Simulation summary

| Compound | Symmetry | Case | experiment | Theory | Remark | Result |
|---|---|---|---|---|---|---|
| MoPH (112̄0) | No. 187 | 7.6 Å slab | - | DFT (PBE) | - | surface energy per unit area 1.56 J/m² |
| GaAlAsSb | P3m1 | (11-20) surface, 6.3 Å film | - | DFT (PBE) | - | average nearest-neighbor distance ⟨d_NN⟩ 2.520 Å; slab thickness between the outermost nuclei 4.904 Å; shortest interatomic distance d_min 2.447 Å |
| GaScO₃ | No. 12 | - | - | DFT (PBE) | without LO-TO splitting | maximum zone-center phonon frequency (no LO-TO splitting) 698 1/cm |
| TaTiSiGe | No. 31 | - | - | DFT (PBE) | - | E_form -0.33 eV per atom |
| BaHg | Pm-3m | neutral Hg vacancy, 32-atom cell | - | vdW-DF2 | - | mean density of states in a window of roughly ±0.4 eV centred on E_F 0.732 states/eV per atom |
| Pb7S2Te5 | C2/m | neutral Pb interstitial, 42-atom cell | - | hybrid DFT (HSE06) | - | theoretical energy separation between the highest filled and lowest empty states 0.190 eV |
| IrRu | No. 187 | - | - | DFT (PBEsol) | - | mean density of states in a window of roughly ±0.4 eV centred on E_F 0.925 states/eV per atom |
| Co₂GeSi | No. 4 | neutral germanium vacancy (V_Ge) (next to 7 Co, 3 Ge and 3 Si), 32-atom simulation cell | - | DFT (PBEsol) | - | average outward breathing displacement of the defect's nearest neighbours -0.041 Å; greatest distance moved by any host atom 0.167 Å |
| GaAl₂PAs₂ (100) | No. 44 | 5.9 Å slab | - | DFT (PBE) | - | CBM depth below vacuum 5.04 eV |
| Cd₄SeS₃ | No. 215 | - | - | DFT (PBEsol) | - | lattice parameter along the a axis 5.880 Å |
| rock salt lead monoselenide (001) | - | 6.2 Å slab | PbSe (Fm-3m): electron affinity 4.2 eV | SCAN | - | CBM depth below vacuum 3.08 eV |
| Cd₃MgSe₂Te₂ (112̄0) | No. 156 | 6.8 Å slab | - | SevenNet-0 (machine-learned potential) | - | surface energy per unit area 0.21 J/m² |
| zinc blende ZnO (110) | - | 11.3 Å slab | - | DFT (PBEsol) | - | surface energy per unit area 1.04 J/m² |
| Sn₂ZrS₆ | - | phosphorus on the sulfur site (P_S) (next to 1 Sn and 2 Zr) in a sheet, P doping level: 8.33% | - | DFT (r2SCAN) | - | theoretical maximum gap around the Fermi energy 0.746 eV; theoretical energy separation between the highest filled and lowest empty states 0.746 eV |
| trilithium bismuthide (0001) | No. 194 | 4.2 Å slab | - | PET-MAD-S 1.6 (machine-learned potential) | - | surface energy per unit area 0.39 J/m² |
| Si4CGe3 | Amm2 | neutral H interstitial, 32-atom cell | - | DFT-LDA | doubtful: the average over energy may be far from the value at the Fermi level itself, and can even change the other way | mean density of states in a window of roughly ±0.4 eV centred on E_F 0.141 states/eV per atom |
| SrBa₃ (110) | No. 225 | 13.7 Å slab | - | DFT (PBEsol) | - | surface energy per unit area 0.37 J/m² |
| Pb2Sn4Se3Te3 | P2/m | Au substituting for Sn (site 2 of 2), 1 in 8 | - | DFT (r2SCAN) | doubtful: the cells may differ in a second way, such as a distortion that only some of them made, so their differences needn't come from the stated change | theoretical maximum gap around the Fermi energy 0.515 eV |
| C54-titanium disilicide (001) | - | 10.6 Å slab | - | PW91 | doubtful: it includes the strain energy of another functional's geometry | surface energy per unit area 1.80 J/m² |
| MgZnO2 | R-3m | (11-20) surface, 7.5 Å film | - | PBE+D3 | - | CBM depth below vacuum 4.06 eV |
| Zr₂CN (112̄0) | No. 166 | 9.9 Å slab | - | rVV10 | doubtful: it includes the strain energy of another functional's geometry | surface energy per unit area 3.22 J/m² |
| Zr₅HfSi₂O₁₆ | No. 119 | - | - | DFT (r2SCAN) | - | ρ 6.205 g cm⁻³; average nearest-neighbor distance ⟨d_NN⟩ 1.898 Å; lattice parameter along the a axis 7.107 Å; unit-cell parameter c 10.03 Å; average distance between Zr and its 4 nearest neighbours 2.069 Å; average distance between Hf and its 4 nearest neighbours 2.048 Å |
| PbSb2O6-type calcium metaantimonate | - | nitrogen on the oxygen site (N_O), N doping level: 2.08% | undoped CaSb2O6 (layered structure, P-31m): band gap 3.6 eV | HSE06+D4 | - | theoretical maximum gap around the Fermi energy 3.500 eV; theoretical energy separation between the highest filled and lowest empty states 3.500 eV; net spin magnetisation per cell 1 μB; maximum spin magnetic moment on a single atom 0.711 μB |
| 9R-zinc monosulfide | - | neutral interstitial oxygen atom (Oᵢ), in the sulfur-rich limit, using a cell of 24 atoms | - | DFT-LDA | - | defect formation energy 0.04 eV |